Q: What does r²SCAN give for R3m InGaZnO4 with Zr substituted for 4% of the In atoms (4.9×10²⁰ cm⁻³) (Ga/Zn layer-ordered crystal, periodic neutral dopants, pristine r2SCAN cell, no SOC) (remark: not checked against measurements)?
A: The electron Fermi energy referenced to the conduction band edge is 0.775 eV.

Q: What does DD-r2SCAN give for a C_S center in 2H-tungsten disulphide (P63/mmc) (M_tot = 0 μ_B at q = 0, M_tot = 1 μ_B at q = -1) (remark: such values missed their lab check)?
A: The vertical emission energy for radiative electron capture at charge state 0 is 0.93 eV, the vertical absorption energy for exciting an electron from the defect at charge -1 to the conduction band is 1.10 eV, the photon energy of vertical emission on hole capture at charge -1, if radiative is 0.41 eV and the Franck-Condon photoionization energy for hole release from charge 0 is 0.58 eV.

Q: What does HSE06 + one-dimensional multiphonon theory give for Ca_Ga–Cd_Ga in wurtzite gallium(III) nitride (N↑ − N↓ equivalent to 1 μB at q = -1 and 0 μB at q = -2, higher-lying local minimum at q = -2) (remark: the pair isn't bound at some charges; other routes probably dominate; such values missed their lab check badly, and real capture can be far faster)?
A: The electron capture cross-section σ_n at room temperature via direct multiphonon emission, defect charge q = -1 before capture is 4.9e-24 cm², the electron capture cross-section σ_n at 450 K via direct multiphonon emission, defect charge q = -1 before capture is 7.9e-23 cm², the nonradiative electron capture coefficient at room temperature, direct multiphonon emission, for a center initially in charge state -1 is 1.3e-16 cm³/s and the E_a of the electron capture cross section around 300 K, defect initially in charge state -1 is 0.16 eV.

Task: estimate the harmonic transition-state theory on RPBE//rev-vdW-DF2 result for HCOOH* → CHOH* + O* on Mo(321) already carrying 2.7 × 10¹⁴ CH2CHCH2/cm² (surface cell area 1.11 nm²).
Answer: log10 of the forward rate coefficient in s⁻¹ at 200 °C 10.6, log10 of the forward rate coefficient in s⁻¹ at 300 °C 11.0, log10 of the forward rate coefficient in s⁻¹ at 400 °C 11.3 and log10(k_rev/s⁻¹) at 300 °C, per site at unit coverages 2.7

Task: estimate the PBEsol ΔSCF on r2SCAN+rVV10 geometries result for an N atom (in C7H11NZr; bonded to 2 C and Zr, and to Zr of the surface) of the adsorbed product of the step O-H* + O-Zr(C5H5)(NMe2)2* → (O)2Zr(C5H5)(NMe2)* + HNMe2 (earlier: ZrCp(NMe2)3 binds at O-H and loses NMe2 as HNMe2) on hydroxylated m-ZrO2(-111) slab with 4.5 bridge-bonded OH per nm² of surface (surface coverage 0.75 nm⁻²) (remark: not checked against measurements; the product may have lower forms).
Answer: N 1s CLS relative to gas-phase ZrCp(NMe2)3 reference (N bonded to 2 C and Zr, mean over 3 atoms) -0.24 eV

Task: estimate the PBEsol on HSE06 geometries result for Li on Ga's site next to Ti on Ga's site in β-Ga2O3 (C2/m) (charge +1, spin 1, on the Ga site with 4 O at a mean 1.84 Å and the Ga site with 6 O at a mean 2.00 Å, about C1 symmetry, nucleus: O with 3 Ga at 1.85 to 2.01 Å, 3.93 Å from the atom with the most spin).
Answer: ¹⁷O Fermi contact term -15.4 MHz, ¹⁷O dipolar hyperfine coupling T (A∥ = a_iso + 2T) -18.5 MHz, ¹⁷O C_Q 1.55 MHz and site spin magnetisation (Voronoi-cell integration) 0.229 electrons

Q: What does r²SCAN give for 3C-SiC (F-43m) with O on 6.25% of the Si sites (3.0×10²¹ cm⁻³) (periodic array of neutral dopants, at the undoped r2SCAN lattice, site symmetry mm2, no spin-orbit coupling) (remark: not checked against measurements)?
A: The O-projected weight of the conduction-band edge is 2.5 % and the difference in conduction band edge energy between spin channels (minority minus majority) is -0.042 eV.

Task: estimate the PBEsol on r2SCAN+rVV10 geometries result for a substrate-free HfO2 film 8 cation layers thick, cut parallel to the (210) plane of the antipolar Pbca crystal (reference cell for hkl: 10.0 × 5.2 × 5.0 Å, adsorbate loading per face: 3 H2O per 73 Å²) (remark: not checked against measurements).
Answer: energy with respect to the bulk monoclinic (P21/c) phase and isolated H2O at 0 K 177.2 meV per cation and total energy of the corresponding bulk phase relative to the bulk m-phase (P21/c) 42.3 meV per cation

Task: estimate the PBEsol result for K_i diffusion in rutile germanium oxide (P42/mnm) (path: the lowest for long-range travel along one line, charge +1) (remark: not checked against measurements).
Answer: activation barrier for hopping 0.22 eV, ΔV_m (> 0 if the migration barrier rises under compression) 1.1 Å³, biaxial strain sensitivity of the activation energy for migration, (001) plane, tension positive -18 meV/%, (∂E_m/∂ε)_min over orientations, uniaxial stress along [100], tension positive -27 meV/% and largest (most positive) strain coefficient of the migration energy among orientations, under uniaxial tension along [100] 18 meV/%

Task: estimate the r²SCAN result for Si-doped layered hexagonal Al0.75Sc0.25N with charge-compensating cation vacancies (Si on 6.25%, vacancies on 2.08% of cation sites), layers held flat (in-plane lattice fixed to that of wurtzite (0001) at +1% biaxial strain, one Al32Sc12Si3N48 special quasirandom structure) (remark: not checked against measurements).
Answer: relative energy (wurtzite film = 0) 234.4 meV per formula unit

Task: estimate the r²SCAN result for H interstitial in 4:1:1 (In:Ga:Sn) amorphous In-Ga-Sn oxide (site-averaged, O coordination: 2 In + 1 Ga + 1 Sn) (remark: a learned potential made the glass; not checked against measurements).
Answer: E − ⟨E⟩ over O sites at q = +1 0.32 eV

Task: estimate the LDA on r2SCAN+rVV10 geometries result for a slab model of the monoclinic Hf0.5Zr0.5O2 (110) surface (P21/c, free-standing, 8 cation layers) (alternating Hf and Zr planes, 1 HF adsorbed per 38 Å² cell on each surface) (remark: not checked against measurements; sensitive to the arrangement of H).
Answer: absolute vacuum-level difference between the two surfaces 0.07 eV

Task: estimate the HISS + transition-state theory with r2SCAN prefactors result for H interstitial in 1:3:6 (In:Ga:Zn) amorphous In-Ga-Zn oxide (154-atom cell, configuration 3) (remark: a learned potential made the glass; the activation energy is too high, to judge by measurements).
Answer: common logarithm of the defect's effective diffusion coefficient in cm² s⁻¹, 300 °C, E_F = E_C, trapping at charge -1 included -12.9

Task: estimate the DD-PBE0 on HSE06 geometries result for Ca on Al's site next to N on O's site in alpha-Al2O3 (R-3c) (charge -1, spin 1/2, about C1 symmetry).
Answer: combined contribution of all aluminum atoms to the net spin magnetisation 0.00 electrons, combined contribution of all calcium atoms to the net spin magnetisation 0.03 electrons, combined contribution of all nitrogen atoms to the net spin magnetisation 0.86 electrons and combined contribution of all oxygen atoms to the net spin magnetisation 0.11 electrons

Task: estimate the optB88-vdW//rev-vdW-DF2 result for the reaction Co(iPr-amd)2(g) + 24 H2O(g) → Co(s) + 12 CO2(g) + 4 HCN(g) + 39 H2(g) (iPr-amd: N,N'-diisopropylacetamidinate) (remark: this method missed its lab check, putting depositions too far uphill).
Answer: ΔE_rxn (electronic) 19.96 eV, thermodynamic driving force as ΔG of reaction at 200 °C, each gas at 1 bar -4.55 eV, thermodynamic driving force as ΔG of reaction at 300 °C, each gas at 1 bar -8.09 eV and thermodynamic driving force as ΔG of reaction at 400 °C, each gas at 1 bar -11.73 eV

Task: estimate the r2SCAN+rVV10 result for the reaction Si-O + NH3 → Si-NH2 + H-O of one molecule with one Si-O bond in amorphous Hf2Si2O5N2 (at one 1.61 Å bond picked for a low product, with the attacked Si bonded to 3 O and 1 N, and the leaving O to 1 Si and 1 Hf at an angle of 97° to the bond) (remark: not checked against measurements; a learned potential made the glass; other bonds change too; the search is unsure in glasses with a metal).
Answer: relative energy ΔE of the reactant complex (free gas + empty glass = 0) -0.28 eV

Task: estimate the r2SCAN+rVV10 result for a Si atom (in C6H18N3Si; bonded to 3 N, and to Pt of the surface) of reacted SiH(NMe2)3 (split into C6H18N3Si (on Pt) and H (on Pt)) on pristine Pt(111) (surface coverage 0.94 nm⁻²) (remark: other products may be lower).
Answer: distance from Si to its nearest bonded N neighbour 1.72 Å, largest bond length d(Si–N) 1.83 Å, Si–Pt(surf) bond length 2.28 Å and z coordinate relative to the highest non-hydrogen atom of the slab without adsorbate 2.2 Å

Q: What does HSE06 give for a •N≡Si2Ga dangling bond with an added F, near the interface of Si3N4 on polar-face GaN (amorphous Si3N4 on GaN(0001) (Ga face), interface no. 1, 1.1 Å from the interface into the Si3N4) (remark: one site in one model; the passivant doesn't stay bonded at the defect; the defect moves or rebonds away from this site)?
A: The spin-only total magnetic moment of the supercell, charge state -2 is 0.00 μ_B, the shortest bond distance from the F atom, to a neighbouring Ga, charge state -2 is 1.948 Å and the IAO partial charge on F (charge state -2) is -0.51 e.

Task: estimate the PBEsol on HSE06 geometries result for a Cd_C center in cubic diamond (carbon) (charge 0, spin 1, about C3v symmetry, nucleus: C with 4 C at 1.48 to 1.56 Å, 1.48 Å from the atom with the most spin, mean of 3 alike).
Answer: ¹³C Fermi contact term a -5.79 MHz, ¹³C anisotropic hyperfine parameter b (A∥ = a + 2b) 0.71 MHz and site spin magnetisation (Voronoi-cell integration) 0.005 electrons

Task: estimate the r2SCAN+rVV10 result for the reaction In(DME)* + 3 F* → In vacancy + InF3(DME)(g) (DME = 1,2-dimethoxyethane) at a top In atom (originally bonded to 6 F) on InF3 (01-12) (1.17 nm² surface cell) (remark: not checked against measurements).
Answer: desorption energy (E_des) of the etch product 4.70 eV

Q: What does rev-vdW-DF2 give for the reaction Pt(CH3)2(CO)2* → Pt(CH3)2(CO)* + CO* on Si-terminated PtSi(011) (axes b < a < c) precovered with 5.7 Cl per nm² (surface cell area 1.58 nm²)?
A: The Pt-C separation at the saddle point for the dissociating bond is 2.49 Å, the imaginary frequency of the transition state (magnitude, rigid slab) is 50 1/cm, the total net Bader charge of the adsorbed species in the TS geometry is -0.03 e and the ΔZPE‡ (forward) is -0.06 eV.

Task: estimate the optB86b-vdW result for a bilayer of GaSe-type GaInS2 (S-Ga-In-S from the bottom) in AbbA BaaB stacking (site letters run upward through the stack, cations lowercase and anions uppercase) (remark: not checked against measurements).
Answer: vertical separation between the closest atomic planes of neighboring layers 3.061 Å, electrostatic potential step Δφ across the slab (vacuum above minus below) -676.5 mV, interlayer shear mode frequency in the rigid-layer approximation 14.6 1/cm and ω_LBM (rigid layers) 29.4 1/cm

Task: estimate the HSE06 on r2SCAN geometries result for an O atom (bonded to 2 In and 1 Ga; 2.99 Å from the defect) at interstitial H (charge -1; as a hydroxyl; nearest metals In at 2.8 Å, In at 2.8 Å, In at 3.0 Å, In at 3.0 Å and In at 3.2 Å) in amorphous In-Ga oxide (In:Ga = 2:1) (remark: such values missed their lab check; a learned potential made the glass; metals trap two of the electrons, and in HSE06 such forms are almost never as stable as charge +1; includes a lasting rearrangement of the glass).
Answer: ¹⁷O quadrupolar coupling constant C_Q 6.30 MHz

Task: estimate the PBEsol on rescaled r2SCAN geometries result for a H_i center in titanium silicocarbide (Ti3SiC2) (P63/mmc) (1 bar H2 atmosphere, in the absence of compound formation) (remark: not checked against measurements).
Answer: log10 of the equilibrium concentration of dissolved H in atoms per host atom at 100 °C -6.0, log10 of the equilibrium concentration of dissolved H in atoms per host atom at 400 °C -4.8 and log10 of the equilibrium concentration of dissolved H in atoms per host atom at 800 °C -4.2

Task: estimate the harmonic transition-state theory on RPBE//rev-vdW-DF2 result for the reaction Rh(acac)3* → Rh(acac)2* + acac* on Rh(211) precovered with 5.6 NH per nm² (1.78 nm² cell, acac: acetylacetonate) (remark: DFT didn't follow the whole path; may be too fast, as any rise to the separated fragments isn't counted; the reactant is unbound in this method, so this means little).
Answer: log10 of the forward rate coefficient in s⁻¹ at 200 °C -16.6, log10 of the forward rate coefficient in s⁻¹ at 300 °C -11.7 and log10 of the forward rate coefficient in s⁻¹ at 400 °C -8.2

Q: What does harmonic transition-state theory on rev-vdW-DF2 give for the dissociation SiH4* → SiH3* + H* on the mixed Ni/Si-terminated NiSi(111) surface precovered with 1.9 dmap per nm² (1.54 nm² cell, dmap: 1-dimethylamino-2-propoxide) (remark: this method missed its lab check on clean surfaces' barriers; an adsorbed state may be short-lived; the layer has a lower arrangement that the search missed)?
A: The log10 of the forward rate coefficient in s⁻¹ at 200 °C is 7.8, the log10 of the forward rate coefficient in s⁻¹ at 300 °C is 8.6 and the log10 of the forward rate coefficient in s⁻¹ at 400 °C is 9.2.

Task: estimate the r²SCAN result for an extra P atom in amorphous W4N (relaxed from the largest voids, mean over sites) (remark: not checked against measurements; a learned potential made the glass).
Answer: heat of solution relative to bulk P -0.65 eV

Task: estimate the LAK on r2SCAN geometries result for an O atom (bonded to 2 In, 1 Ga and 1 Zn; 3.18 Å from the defect) at an O vacancy with one H 6.8 Å away (charge +1; as H on metal; the missing O was bonded to 2 In, 1 Ga and 1 Zn; the metals nearest to the vacant site are Zn at 1.9 Å, In at 1.9 Å, Ga at 2.3 Å, In at 2.5 Å and In at 3.4 Å) in amorphous multicomponent oxide with In, Ga and Zn cations in a mole ratio of 3:2:1 (remark: such values missed their lab check; a learned potential made the glass; includes a lasting rearrangement of the glass).
Answer: ¹⁷O quadrupolar coupling constant C_Q 2.57 MHz

Q: What does r2SCAN+rVV10 give for a shorted capacitor of tetragonal (P4mm) PbTiO3 (001) between Cu(001) electrodes (17 cation planes thick, ending in TiO2, fcc Cu strained to fit the film, abrupt single-domain model) (remark: not checked against measurements)?
A: The minor principal strain imposed on the electrode to fit the film (positive in tension) is 8.7 % and the upper principal value of the electrode's lattice-mismatch strain when fitted to the film (positive if stretched) is 8.7 %.

Q: What does PBEsol on rescaled r2SCAN geometries give for cleavage on the (111) plane of HfN (Fm-3m) (with a stepped cut in a cell of 3.20 × 5.54 Å) (remark: not checked against measurements; may be of another magnetic state)?
A: The relaxed W_sep (two-surface total, lowest-energy r2SCAN geometry found) is 5.68 J/m^2.

Task: estimate the r²SCAN result for an O atom (bonded to 1 In, 1 Ga and 1 Zn; 3.34 Å from the defect) at an O vacancy (charge +2; the missing O was bonded to 2 In, 1 Ga and 1 Zn; nearest metals In at 2.1 Å, Zn at 2.3 Å, Ga at 2.5 Å, In at 2.7 Å and In at 3.4 Å) in amorphous multicomponent oxide with In, Ga and Zn cations in a mole ratio of 4:2:3 (remark: not checked against measurements; a learned potential made the glass; without the cell's charged background, about 0.2 eV higher per unit of positive charge; with the core hole its sign may differ).
Answer: initial-state contribution to the O 1s binding energy shift from the average over O atoms in the defect-free film -0.11 eV and O 1s binding energy shift in the initial-state approximation, relative to the same atom without the defect 0.14 eV

Task: estimate the binary-encounter-Bethe (BEB) theory on G0W0 levels//ωB97X-D3(BJ) result for gaseous AsH(NHMe)2 (name: bis(methylamino)arsine) (remark: not checked against measurements).
Answer: electron-impact TICS at 70 eV 15.9 Å², electron-impact TICS at 100 eV 15.3 Å², electron-impact TICS at 200 eV 11.9 Å², electron-impact TICS at 500 eV 6.91 Å² and electron-impact TICS at 1000 eV 4.16 Å²